Calculated properties

According to TASK, interstitial H near the interface of amorphous SiO2 on β-Ga2O3(-201) (5.2 Å into the β-Ga2O3 from interface 2, bonded to 1 O at charge +1, bonded to 2 Ga at charge -1) (remark: one site in one model; a metastable level in HSE06; the H stays a proton, with its electrons on the stack's own atoms; the same calculation in HSE06 missed its lab check) has an ε(0/-1) above the β-Ga2O3 valence band maximum of 2.36 eV.
At the HISS level, an O vacancy with 2 N in place of 2 O beside it near the interface of amorphous Al2O3 on β-Ga2O3(-201) (1.1 Å into the β-Ga2O3 from interface 1) (remark: one site in one model; involves a charge at which two N have bonded as N2 or its anion; the defect moves or rebonds away from this site; includes a wider rearrangement of the stack; the same calculation in HSE06 missed its lab check) shows an ε(+6/+4) above the β-Ga2O3 valence band maximum of 2.40 eV.